{"formula": "Al5NAs4", "sg": "Cm", "case": "(010) surface, 7.7 Å slab", "xc": "GGA-PBEsol", "surface energy [J/m2]": 0.68}